the gas-phase ion-pair formation e⁻ + Nb(OH)2 → Nb(OH)⁺ + OH⁻ + e⁻; r2SCAN-D4//ωB97X-D3(BJ) (remark: not checked against measurements); minimum energy thermochemically required for the reaction at 0 K: 10.42 eV
ZrHfO4 (#7), C_O-V_O, polar orthorhombic phase, Hf and Zr in alternate (001) planes, charge -1, spin 1/2, on the O site with 1 Hf and 2 Zr at a mean 2.11 Å and the O site with 2 Hf and 2 Zr at a mean 2.19 Å, about C1 symmetry, nucleus: O with 2 Zr at 2.06 to 2.20 Å and 1 Hf at 2.09 Å, 3.73 Å from the atom with the most spin; r2SCAN on HSE06 geometries (remark: this charge is never the stable one; in a test radical the isotropic part was over 25% off the all-electron value); ¹⁷O hyperfine coupling (Axx + Ayy + Azz)/3: -8.40 MHz; ¹⁷O axial hyperfine parameter b with A∥ = a + 2b: -2.69 MHz
the reaction Ni(dmap)* → Ni* + dmap* on Ni-terminated δ-Ni2Si(100) (axes b < a < c), dmap: 1-dimethylamino-2-propoxide; rev-vdW-DF2; dTS(Ni-N), breaking bond: 2.77 Å; magnitude of the TS imaginary frequency with the slab atoms held fixed: 102 1/cm; Bader charge on the adsorbate in the transition state (net): -0.52 e; ΔE_ZPE‡ for the forward reaction: -0.09 eV
zinc-blende GaP (F-43m), vacancy of P, charge -2, spin 1/2, about C2 symmetry, nucleus: P with 4 Ga at 2.36 to 2.58 Å, 4.01 Å from the atom with the most spin, mean of 2 alike; PBEsol on HSE06 geometries (remark: this charge is never the stable one); Voronoi spin population of the atom: 0.017 electrons
zinc-blende AlAs, F_As center, Δμi = 0 for all elements, relative to the elemental phases; r2SCAN with HSE06 band edges (remark: not checked against measurements); midgap formation energy: -1.05 eV; most stable charge state with the Fermi level at midgap: 0.00 e
Σ67 (337)[1-10] symmetric tilt grain boundary in diamond-cubic Si; r²SCAN (remark: a lower structure may exist; may depend on the cell's size); smallest Si-Si interatomic spacing: 2.28 Å
aqueous SiH3-Cl + H2O reaction (Si–Cl cleavage assisted by HF), associative pathway, 3 additional explicit waters, etchant concentration 1 mol/L; ωB97M-V/C-PCM//B3LYP-D4 (remark: this method missed its lab check); Gibbs free energy barrier at 25 °C (largest rise from the reactants or any preceding minimum): 36.0 kJ mol⁻¹; log₁₀(k_TST/s⁻¹) per bond (25 °C, [etchant] = 1 M): 6.5
gaseous Al2(C12H27O4Si)2(Me)4 (C12H27O4Si has SMILES CC(C)(C)O[Si]([O-])(OC(C)(C)C)OC(C)(C)C), from the crystal with space group Pnn2, 2 formula units per primitive cell; rev-vdW-DF2; total dipole moment μ_tot: 1.81 D; average Al–O bond length: 1.888 Å; average Al–C bond length: 1.969 Å
Co interstitial in a-HfO2, -1 charge state, Fermi level at the middle of the gap, averaged over supercells using the most stable site in each; DD-PBE0 on r2SCAN geometries (remark: not checked against measurements; a learned potential made the glass; the glass settled further in some cells); incorporation energy relative to an isolated Co atom: 0.32 eV
the aqueous equilibrium [SbF2(OH)(H2O)2] ⇌ [SbF2(OH)2]⁻ + H2O + H⁺; r2SCAN-D4/SMD//B3LYP-D4 with 12 explicit outer waters (remark: the same calculation in ωB97M-V/SMD missed its lab check; the method's mean absolute error on like measurements is 2.6 log units; a structure keeps a stray imaginary mode); pK_a at 25 °C: 2.6
OH-terminated amorphous SiO2 (4.1 OH nm⁻²), reaction O-H* + HfCp(NMe2)3 → O-Hf(C5H5)(NMe2)2* + HNMe2 (HfCp(NMe2)3 = (cyclopentadienyl)tris(dimethylamido)hafnium) at a full inhibitor layer of butyltrihydroxysilane (bound by Si(nBu)(OH)3 + H* → SiC4H11O2* + H2O; 2.8 per nm²), 1.45 nm² of surface per supercell; rev-vdW-DF2//r2SCAN+rVV10 (remark: not checked against measurements; an unconfirmed saddle; one patch of a glass that a learned potential made; the slab has a lower form); apparent activation energy relative to the separated reactants: 0.47 eV; transition-state energy relative to the adsorbed state: 1.35 eV; change in transition-state energy due to the inhibitor (inhibited − uninhibited, most favorable site on each): 1.94 eV
adsorbed H atom on Co/Si-terminated CoSi(100) in the presence of preadsorbed Si (14.1 atoms nm⁻²), slab area 1.56 × 10⁻¹⁴ cm² per cell; optB88-vdW//rev-vdW-DF2 (remark: the same calculation in rev-vdW-DF2 missed its lab check on clean surfaces); formation energy referenced to gas-phase H2: -0.50 eV
the gas-phase dissociative ionization e⁻ + FeO(OH) → FeO⁺ + OH + 2 e⁻; CCSD(T)//ωB97X-D3(BJ) (remark: not checked against measurements; some of this molecule's thresholds have a large triples correction; a ground state's spin is unsure); minimum energy thermochemically required for the reaction at 0 K: 12.58 eV
reaction TiH(N(CH3)2)2Cl* → Ti(N(CH3)2)2Cl* + H* on Al-terminated Al3Ti(110); harmonic transition-state theory on optB88-vdW//rev-vdW-DF2 (remark: the same calculation in rev-vdW-DF2 missed its lab check on barriers); lg(k_fwd/s⁻¹) at 200 °C: 5.8; lg(k_fwd/s⁻¹) at 300 °C: 7.2; lg(k_fwd/s⁻¹) at 400 °C: 8.2; log10 of the backward rate constant in site⁻¹ s⁻¹ at 300 °C and unit coverages: 8.4
Mo(111) surface reaction cyclo[C(CC)CCHCHCHCH](ad) → cyclo[CCCHCHCHCH](ad) + C2(ad); optB88-vdW//rev-vdW-DF2 (remark: the same calculation in rev-vdW-DF2 missed its lab check); activation energy from the adsorbed reactant: 0.77 eV
polar Pca2₁ phase of Hf0.5Zr0.5O2 with 18.8 cat.% In and compensating vacancies on 4.69% of O sites, cell and ions relaxed to zero stress, single Hf13Zr13In6O61 SQS cell; GGA-PBEsol (remark: not checked against measurements; the polar phase is strongly distorted; a more distorted form of the stress-free polar phase is lower); calculated band gap (counting any defect levels): 3.07 eV
monoclinic HfO2(010) between W(110) electrodes with 5.6 more O per nm², O atom (bonded to 2 Hf at 2.02 to 2.05 Å and 1 W at 2.05 Å; 1.9 Å into the monoclinic HfO2(010) from the electrode's outer plane) in a stack; PBEsol ΔSCF on r2SCAN geometries (remark: atoms' shifts narrowly missed their lab check; one small model of the interface; the oxide's binding energies are probably too high); O 1s XPS peak position in binding energy (EF = 0, calibrated to one measured peak): 530.98 eV
the 180° domain wall on (010) in polar orthorhombic (Pca21) HfO2, with the tetragonal pattern kept and the polar layers shifted by half a cell, at +2% biaxial strain across the polar axis; HSE06 on r2SCAN+rVV10 geometries (remark: not checked against measurements); calculated band gap (of a single domain, on the supercell's k-mesh): 6.11 eV; calculated band gap (with the walls, on the supercell's k-mesh): 6.02 eV; VBM energy measured from the VBM of a single domain: 0.09 eV; CBM relative to the single-domain CBM: 0.01 eV
As_Al in CoAl(110) (top surface layer, Al/Co-terminated); RPBE on rescaled rev-vdW-DF2 geometries (remark: the same calculation in rev-vdW-DF2 missed its lab check on pure metals); reaction energy of As-for-Al substitution by AsH3 gas, with 3/2 H2(g) and solid Al as by-products: -0.60 eV; seg. energy (ref. like site at depth 4.1 Å, negative favors this site): -1.62 eV
β-Si3N4(0001) with mixed OH/NH termination (6.0 and 6.0 groups per nm², respectively), reaction O-H* + Ru(acac)2(CO)2 → O-Ru(acac)(CO)2* + Hacac (Ru(acac)2(CO)2 = bis(acetylacetonato)dicarbonylruthenium), 1.50 nm² of surface per supercell; ωB97M-V//r2SCAN+rVV10 (remark: r2SCAN+rVV10 missed its lab check on barriers; the saddle may be that of another motion; the slab has a lower form); transition-state energy relative to the adsorbed state: 1.13 eV; apparent activation energy relative to the separated reactants: 0.16 eV
Ti–Nb pair (neutral atoms, isolated), lowest unrestricted SCF solution located; scalar-relativistic r2SCAN; 2M_S at R = 0.6 Å: 1; 2M_S at R = 0.7 Å: 1; 2M_S at R = 0.8 Å: 1; 2M_S at R = 0.9 Å: 1; 2M_S at R = 1 Å: 1; 2M_S at R = 1.1 Å: 1
GaN(0001) with 0.75 ML OH and 0.25 ML H2O on the top-layer Ga atoms, band of the torsion of OH2 bonded to Ga (the 2nd highest in wavenumber of 3 such; one mode per cell), computational cell 1.0 nm² in area; GGA-PBEsol (remark: not checked against measurements; the slab has an unscreened polarization field); absolute IR intensity A per cell (E-field perpendicular to the surface): 0.2 km/mol
rhombohedral LaAlO3 (R-3c), C on Al's site; G₀W₀@r2SCAN + r2SCAN relaxation energies (remark: r2SCAN misplaces the host's 4f levels; the host's gap may be too narrow; not converged with the cell's size; not checked against measurements); (0/1+) charge transition level above the VBM: 4.46 eV; (1-/0) charge transition level above the VBM: 4.51 eV
T-phase (P4mm) PbTiO3 (001) layer between two grounded Pt (001) contacts, 17 cation planes with TiO2 outermost, ε_biaxial = -1%, Pt in the fcc structure strained to the film's in-plane cell, sharp-interface monodomain model; PBEsol on r2SCAN+rVV10 geometries (remark: the same calculation in r2SCAN+rVV10 missed its lab check; includes any change in the interface's bonding); ΔφBn on switching P from pointing toward the electrode to pointing away from it: 0.05 eV